DFT results

Formula	Symmetry	Case	Functional	Remark	Result
NbAl3	I4/mmm	D022 structure, in biaxial tension in (100), equal strains in the plane, free along its normal	RPBE	-	mean in-plane true stress (at 0.8% biaxial strain) 1.97 GPa; mean in-plane true stress (at 2% biaxial strain) 4.67 GPa; mean in-plane true stress (at 4% biaxial strain) 8.49 GPa; mean in-plane true stress (at 6% biaxial strain) 11.5 GPa; mean in-plane true stress (at 8% biaxial strain) 13.7 GPa
ZnO	P63mc	wurtzite structure, in biaxial tension in (10-10), equal strains in the plane, free along its normal	r2SCAN	-	mean in-plane true stress (at 12% biaxial strain) 21.0 GPa
BAs	F-43m	in biaxial tension in (110), equal strains in the plane, free along its normal	RPBE	-	mean in-plane true stress (at 12% biaxial strain) 22.5 GPa; mean in-plane true stress (at 14% biaxial strain) 23.4 GPa; mean in-plane true stress (at 16% biaxial strain) 23.7 GPa; mean in-plane true stress (at 18% biaxial strain) 23.3 GPa; mean in-plane true stress (at 20% biaxial strain) 22.3 GPa
ZrN	Fm-3m	in biaxial tension in (100), equal strains in the plane, free along its normal	PBEsol	-	mean in-plane true stress (at 0.8% biaxial strain) 4.86 GPa; mean in-plane true stress (at 2% biaxial strain) 11.3 GPa; mean in-plane true stress (at 4% biaxial strain) 20.1 GPa; mean in-plane true stress (at 6% biaxial strain) 26.6 GPa; mean in-plane true stress (at 8% biaxial strain) 31.2 GPa
TiAl	#123	L1_0 structure, (001) plane stretched equally in both in-plane directions, free to relax along its normal	r2SCAN	run without spin, though a magnetic state lies lower at the highest stress; past the first instability in r2SCAN	mean in-plane true stress (at 8% biaxial strain) 9.12 GPa; mean in-plane true stress (at 9% biaxial strain) 8.98 GPa; mean in-plane true stress (at 10% biaxial strain) 7.55 GPa
InAs	F-43m	in biaxial tension in (110), equal strains in the plane, free along its normal	PBEsol	-	mean in-plane true stress (at 12% biaxial strain) 8.61 GPa; mean in-plane true stress (at 14% biaxial strain) 9.07 GPa; mean in-plane true stress (at 16% biaxial strain) 9.33 GPa; mean in-plane true stress (at 18% biaxial strain) 9.03 GPa